Simulation summary

## dimerized Ge(100)-(2×1) with one terminal Ge-H bond per dimer atom, etch step (*Ge)2Ge(OH)2 + H2O(g) + H2O(g) → (*Ge)Ge(OH)3 + *GeH + H2O(g) (H2O breaking the Ge-Ge back bond, with a second H2O as the proton's relay; once the site has reacted with 1 H2O), 1.28 nm² slab model
HSE06-D3(BJ)//r²SCAN+rVV10 with a ωB97M-V cluster correction results
remark: r2SCAN+rVV10 missed its lab check on barriers
reaction barrier measured from the adsorbed initial state: 2.48 eV
relative TS energy (separated reactants = 0): 1.49 eV
reverse barrier from the adsorbed products: 1.62 eV

## Si(100)(2×1)-H, one H atop each dimer atom, etch step (*Si)SiF3 + HF(g) + NH3(g) → *SiH + NH3(g) + SiF4(g) (HF breaking the last Si-Si back bond, with NH3 as the proton's relay; once the site has reacted with 2 HF), A = 1.18 nm² per surface cell
RPBE//r²SCAN+rVV10 results
remark: r2SCAN+rVV10 missed its lab check on barriers; a higher saddle may lie on the way
reaction barrier with respect to the adsorbed reactant: 0.90 eV

## amorphous SiO2 surface with 4.1 OH nm⁻², etch step (*O)2Si(OH)2 + HF(g) → (*O)SiF(OH)2 + *OH (HF breaking the Si-O back bond), initial Si site coordination: 4 O at 1.60/1.63/1.64/1.64 Å, A_cell = 1.45 nm²
rev-vdW-DF2//r²SCAN+rVV10 results
remark: r2SCAN+rVV10 missed its lab check on barriers; one patch of a glass that a learned potential made; one site of one small amorphous model; the surface is metastable, as it has a lower form
reaction barrier with respect to the adsorbed reactant: 1.19 eV
transition-state energy relative to the final state, E_TS − E_FS: 0.92 eV

## fluorinated monoclinic HfO2(-111), with 18.3 F per nm², ligand transfer F* + Si(CH3)3(NMe2) → NMe2* + SiF(CH3)3, which hands NMe2 to a top Hf atom (originally bonded to 5 F and 3 O), 1.31 nm² cell
HSE06-D3(BJ)//r²SCAN+rVV10 results
remark: r2SCAN+rVV10 missed its lab check on barriers; a lower path may exist; the starting site has a lower form; the surface is metastable, as it has a lower form
reaction barrier with respect to the adsorbed reactant: 1.21 eV
transition-state energy vs. reactants at infinite separation: 0.48 eV
reverse barrier from the adsorbed products: 0.95 eV
largest cumulative energy rise from any state to a later one on the reaction and desorption pathway: 1.21 eV

## amorphous Si3N4 with NH2 and NH surface densities of 4.3 and 4.3 nm⁻², etch step (*N)3Si(OH) + H2O(g) → (*N)2Si(OH)2 + *NH (H2O breaking the Si-N back bond), fourfold-coordinated Si, initially 1.65 Å from O and 1.73/1.78/1.79 Å from its N neighbors, 1.79 Å bond dissociates, 1.16 nm² simulation cell
rev-vdW-DF2//r²SCAN+rVV10 results
remark: r2SCAN+rVV10 missed its lab check on barriers; its edge-sharing tetrahedra may be unusually reactive; one patch of a glass that a learned potential made; one site of one small amorphous model; the surface is metastable, as it has a lower form
reaction barrier measured from the adsorbed initial state: 0.97 eV
relative TS energy (separated reactants = 0): 0.17 eV
back-reaction barrier: 1.69 eV

## fluorinated wurtzite ZnO(10-10) with 11.9 F/nm², ligand transfer F* + SiI(CH3)3 → I* + SiF(CH3)3, which hands I to a top Zn atom (originally bonded to 4 F and 1 O), A = 1.34 nm² per surface cell
ωB97M-V//r²SCAN+rVV10 results
remark: r2SCAN+rVV10 missed its lab check on barriers; a higher saddle may lie on the way; the surface is metastable, as it has a lower form
reaction barrier with respect to the adsorbed reactant: 0.40 eV
transition-state energy vs. reactants at infinite separation: -0.37 eV
reverse barrier from the adsorbed products: 1.53 eV

## Al2O3(1-102) (α phase, clean surface), etch step CF3I(g) → CF3 (on 1 Al and 1 O) + I (on 2 Al) (CF3I breaking its C-I bond), 1.22 nm² slab model
rev-vdW-DF2//r²SCAN+rVV10 results
remark: not checked against measurements
reaction barrier measured from the adsorbed initial state: 1.62 eV
relative TS energy (separated reactants = 0): 0.99 eV
back-reaction barrier: 2.74 eV
largest energy rise from any state to a later one on the reaction profile (overall barrier): 1.62 eV

## bare Ni(100), etch step HF(g) → F (on 2 Ni) + H (on 2 Ni) (HF breaking its H-F bond), 0.96 nm² cell
r²SCAN+rVV10 results
remark: not checked against measurements
reaction barrier with respect to the adsorbed reactant: 0.09 eV
transition-state energy vs. reactants at infinite separation: -0.24 eV
transition-state energy relative to the final state, E_TS − E_FS: 1.16 eV
effective activation energy E_a,eff (largest uphill climb from any state to a later one): 0.09 eV

## adsorbate-free Al(111), reaction MoOCl4 → MoOCl3* + Cl* (dissociative adsorption), lateral cell area of 1.10 nm²
rev-vdW-DF2//r²SCAN+rVV10 results
remark: r2SCAN+rVV10 missed its lab check on barriers; a lower path may exist; a structure isn't fully relaxed; the saddle may be that of another motion
activation energy with respect to the adsorbed reactant: 0.04 eV
saddle-point energy relative to the separated reactants: -3.17 eV
reverse barrier height E_b,rev: 0.20 eV